Formula & Space group & Case & Functional & Computed E$_{g}$ [eV] \\
\hline
Fe3 Pd2 & I4/mmm & - & DFT (PBE) & 0.00 \\
ordered Na$_{0.5}$Li$_{2.5}$P & P3m1 & - & hybrid DFT (HSE06) & 1.55 \\
Ba3 In2 O3 Se3 & Imm2 & lattice fixed to that of Ba$_{3}$In$_{2}$O$_{3}$S$_{3}$ & LAK & 1.13 \\
ordered CsCl$_{0.8}$I$_{0.2}$ & P4/mmm & - & GW (G0W0@PBE) & 6.32 \\